Calculated properties

Formula; Case; Functional; Remark; Reaction enthalpy at 298 K [eV]
reaction 1/2 [Al(N(CH3)2)3]2(g) + 1/3 [CuI]3(g) → Cu(s) + Al(N(CH3)2)2I(g) + CH3NCH2(g) + 1/2 H2(g); -; ωB97M-V with measured sublimation enthalpies; this method missed its lab check; 1.72
reaction RhCl(PF3)2(g) + 2 N2O(g) → Rh(s) + 2 POF3(g) + 1/2 Cl2(g) + 2 N2(g); -; CCSD(T) with measured sublimation enthalpies; -; -7.34
reaction Co(iPr-amd)2(g) + 2 SiH3N(CH3)2(g) → CoSi2(s) + 2 HN(CH3)2(g) + 2 CH3CCH(g) + 4 CH3CN(g) + C2H4(g) + 7 H2(g); iPr-amd: N,N'-diisopropylacetamidinate; ωB97M(2) with measured sublimation enthalpies and rev-vdW-DF2's formation energy of the solid; the same calculation in ωB97M-V missed its lab check; 8.09
reaction 2 Co(CH2CHCH2)(CO)3(g) + 9 AlH3(N(CH3)3)(g) → Co2Al9(s) + 9 N(CH3)3(g) + 2 CH3CHCH2(g) + 6 CO(g) + 25/2 H2(g); -; ωB97M-V with measured sublimation enthalpies and rev-vdW-DF2's formation energy of the solid; this method missed its lab check; -2.95
reaction Ru(PhEt)(chd)(g) + 14 O2(g) → Ru(s) + 14 CO2(g) + 9 H2(g); PhEt: ethylbenzene, chd: 1,3-cyclohexadiene; CCSD(T) with measured sublimation enthalpies; -; -59.31
reaction MoH2Cp2(g) + 4 SiH3Cl(g) → MoSi2(s) + CpH(g) + 2 SiCl2(g) + 5/2 C2H2(g) + 13/2 H2(g); -; CCSD(T) with measured sublimation enthalpies and rev-vdW-DF2's formation energy of the solid; -; 5.45
reaction Ti(CH3CH(CH3)O)4(g) + 6 Al(CH3)2Cl(g) → Al3Ti(s) + 3 Al(CH3)Cl2(g) + 4 CH3CHCH2(g) + 4 CO(g) + 8 H2(g) + 5 CH3(g); -; ωB97M(2) with measured sublimation enthalpies and rev-vdW-DF2's formation energy of the solid; the same calculation in ωB97M-V missed its lab check; 20.59
the reaction MoCp(CO)2(NO)(g) + 5 O2(g) → Mo(s) + 6 CO2(g) + CO(g) + 5/2 H2(g) + 1/2 N2(g); -; ωB97M(2) with measured sublimation enthalpies; the same calculation in ωB97M-V missed its lab check; -22.65
WSi2(s) formation via W(C6H6)2(g) + 2 SiH3N(CH3)2(g) → WSi2(s) + 2 CH3NCH2(g) + 6 C2H2(g) + 4 H2(g); -; ωB97M-V with measured sublimation enthalpies and rev-vdW-DF2's formation energy of the solid; this method missed its lab check; 11.74
the reaction 1/2 Co2(CO)8(g) → Co(s) + 4 CO(g); -; ωB97M-V with measured sublimation enthalpies; this method missed its lab check; 0.33
reaction 2 Ni(tmeda)Cl2(g) + 8/7 SiH3CH3(g) → Ni2Si(s) + 2 tmeda(g) + 1/7 SiCl4(g) + 8/7 CH3(g) + 24/7 HCl(g); tmeda: tetramethylethylenediamine; CCSD(T) with measured sublimation enthalpies and rev-vdW-DF2's formation energy of the solid; -; 2.98
reaction Ir(EtCp)(cod)(g) + 81/2 H2O2(g) → Ir(s) + 15 CO2(g) + 51 H2O(g); cod: 1,5-cyclooctadiene; ωB97M-V with measured sublimation enthalpies; this method missed its lab check; -131.67
reaction 3 Ir(CH2CHCH2)(CO)3(g) + 5 SiH4(g) → Ir3Si5(s) + 3 CH3CHCH2(g) + 9 CO(g) + 17/2 H2(g); -; CCSD(T) with measured sublimation enthalpies and rev-vdW-DF2's formation energy of the solid; -; -3.99
reaction Ta(N(CH3)2)5(g) + Si2H6(g) → TaSi2(s) + 5 CH3NCH2(g) + 11/2 H2(g); -; ωB97M(2) with measured sublimation enthalpies and rev-vdW-DF2's formation energy of the solid; the same calculation in ωB97M-V missed its lab check; 4.73
the reaction 2 Ru(C6H6)(chd)(g) + 3 SiH4(g) → Ru2Si3(s) + 4 C6H6(g) + 8 H2(g); chd: 1,3-cyclohexadiene; ωB97M-V with measured sublimation enthalpies and rev-vdW-DF2's formation energy of the solid; this method missed its lab check; -6.34
the reaction Ni(CH2CHCH2)2(g) + 2 SiH3N(CH3)2(g) → NiSi2(s) + 2 CH3CHCH2(g) + 2 CH3NCH2(g) + 3 H2(g); -; CCSD(T) with measured sublimation enthalpies and rev-vdW-DF2's formation energy of the solid; -; -0.28
reaction Ir(EtCp)(cod)(g) + 1/2 Si2Cl6(g) + 4 H2(g) → IrSi(s) + cyclo[C(CHCH3)CHCHCHCH](g) + 2 C2H4(g) + C2H2(g) + 2 CH4(g) + 3 HCl(g); cod: 1,5-cyclooctadiene; ωB97M-V with measured sublimation enthalpies and rev-vdW-DF2's formation energy of the solid; this method missed its lab check; 3.11
TiSi2(s) formation via TiF4(g) + 4 SiH3N(CH3)2(g) → TiSi2(s) + 4 CH3NCH2(g) + 2 SiF2(g) + 8 H2(g); -; ωB97M-V with measured sublimation enthalpies and rev-vdW-DF2's formation energy of the solid; this method missed its lab check; 6.18
reaction Co(acac)2(g) + SiCl4(g) + 3 H2(g) → CoSi(s) + 2 CH2CCHCCH(g) + 4 HCl(g) + 4 H2O(g); acac: acetylacetonate; ωB97M(2) with measured sublimation enthalpies and rev-vdW-DF2's formation energy of the solid; the same calculation in ωB97M-V missed its lab check; 9.04
reaction NbCl5(gas) + 13/2 SiH2I2(gas) ⟶ NbSi2(solid) + 5/4 SiCl4(gas) + 13/4 SiI4(gas) + 13/2 H2(gas); -; CCSD(T) with measured sublimation enthalpies and rev-vdW-DF2's formation energy of the solid; -; -3.59
the reaction PtCl2(CO)2(g) + 4 SiH3Cl(g) → PtSi(s) + 3 SiCl2(g) + 2 CO(g) + 6 H2(g); -; ωB97M(2) with measured sublimation enthalpies and rev-vdW-DF2's formation energy of the solid; the same calculation in ωB97M-V missed its lab check; 1.78
reaction 3 Mo(PF3)6(g) + SiH3CH3(g) → Mo3Si(s) + 18 PF3(g) + H2(g) + CH4(g); -; ωB97M(2) with measured sublimation enthalpies and rev-vdW-DF2's formation energy of the solid; the same calculation in ωB97M-V missed its lab check; 7.41
reaction 3 RhCp(CO)2(g) + 4 SiH3CH3(g) → Rh3Si4(s) + 19/5 CpH(g) + 6 CO(g) + 81/10 H2(g); -; CCSD(T) with measured sublimation enthalpies and rev-vdW-DF2's formation energy of the solid; -; -0.32
reaction TiCpCl3(g) + 3/2 [AlCl3]2(g) + 9/2 H2(g) → TiAl(s) + AlCp(g) + AlCl3(g) + 9 HCl(g); -; ωB97M-V with measured sublimation enthalpies and rev-vdW-DF2's formation energy of the solid; this method missed its lab check; 11.99